First-principles data

Task: estimate the DFT (r2SCAN) result for Hf₃GeN (No. 63).
Answer: volume-normalized absorption cross section of a small nanosphere in water (400–700 nm) 16 μm²/μm³ and volume-normalized absorption cross section of a small nanosphere in water (700–1350 nm) 5.9 μm²/μm³

Task: estimate the DFT (r2SCAN) result for V₃Te₄ (No. 12).
Answer: interband imaginary permittivity ε″ at 0.5 eV 16, interband imaginary permittivity ε″ at 0.75 eV 9.7, interband imaginary permittivity ε″ at 1 eV 9.2, interband imaginary permittivity ε″ at 1.25 eV 9.0, interband imaginary permittivity ε″ at 1.5 eV 10 and interband imaginary permittivity ε″ at 2 eV 7.7

Q: What does r²SCAN+rVV10 give for Tl₂PbIn₂Br₆ (No. 12)?
A: The magnitude of the In quadrupole coupling constant is 17.6 MHz and the highest ν_NQR(In) is 2.92 MHz.

Q: What does DFT (r2SCAN) give for HfCoAl₃ (No. 62)?
A: The DOS at the Fermi level is 0.55 per eV per atom.

Q: What does DFT (r2SCAN) give for Ta₃AlC (No. 63) (remark: metallic, and in good metals electrons carry most of the heat)?
A: The B/G ratio is 1.99, the longitudinal sound velocity is 5.30 km s⁻¹, the shear sound velocity is 2.90 km s⁻¹, the average elastic wave velocity vm is 3.24 km s⁻¹, the Debye temp. is 393 K and the minimum phonon thermal conductivity is 1.0 W/(m·K).

Q: What does DFT (r2SCAN) give for La₅Ir₃Al₂ (No. 199) (remark: metallic, and in good metals electrons carry most of the heat)?
A: The B/G ratio is 3.31, the longitudinal sound velocity is 3.45 km s⁻¹, the shear sound velocity is 1.60 km s⁻¹, the average elastic wave velocity vm is 1.81 km s⁻¹, the Debye temp. is 183 K and the minimum phonon thermal conductivity is 0.43 W/(m·K).

Task: estimate the r²SCAN+rVV10 result for YSbAs2 (Pm).
Answer: shortest Sb–As bond length 2.70 Å and shortest Y–As bond length 2.91 Å

Q: What does hybrid DFT (HSE06) give for K₂AtBr (No. 166)?
A: The computed Eg is 4.06 eV.

Task: estimate the DFT (r2SCAN) result for TiV₂Sb (No. 40).
Answer: average Ti Bader charge 0.95 e, average V Bader charge 0.29 e and average Sb Bader charge -1.53 e

Q: What does DFT (r2SCAN) give for Mg₄In₁₅Sn (No. 123)?
A: The average Bader volume of Mg is 8.6 Å³, the average Bader volume of In is 28.9 Å³ and the average Bader volume of Sn is 28.2 Å³.

Q: What does r²SCAN+rVV10 give for KInThBr6 (P-31c)?
A: The EFG tensor eigenvalue Vzz for K is 0.74 ×10²¹ V/m², the (Vxx − Vyy)/Vzz at the K site is 0.00, the magnitude of the K quadrupole coupling constant is 1.08 MHz, the highest ν_NQR(K) is 0.539 MHz, the EFG tensor eigenvalue Vzz for In is 1.69 ×10²¹ V/m² and the (Vxx − Vyy)/Vzz at the In site is 0.00.

Task: estimate the DFT (r2SCAN) result for La₂Co₂Sn₂C (No. 12).
Answer: atomic volume 20.7 Å3/atom

Q: What does r²SCAN+U give for Ba₃Mn₂O₅F₂ (No. 139)?
A: The atomic volume is 14.8 Å3/atom.

Task: estimate the hybrid DFT (HSE06) result for Sn₄As₆P (No. 9).
Answer: computed Eg 0.00 eV

Q: What does DFT (r2SCAN) give for Au2In2Bi (Cmc21)?
A: The 6s orbital population per Bi atom (occupied states) is 1.9, the DOS-weighted average of E − EF over occupied Bi 6s states is -10.91 eV, the 6p orbital population per Bi atom (occupied states) is 3.0 and the DOS-weighted average of E − EF over occupied Bi 6p states is -3.18 eV.

Q: What does DFT (r2SCAN) give for MgRh2Si2 (I4/mmm)?
A: The interband imaginary permittivity ε″ at 0.5 eV is 25, the interband imaginary permittivity ε″ at 0.75 eV is 26, the interband imaginary permittivity ε″ at 1 eV is 26, the interband imaginary permittivity ε″ at 1.25 eV is 19, the interband imaginary permittivity ε″ at 1.5 eV is 14 and the interband imaginary permittivity ε″ at 2 eV is 22.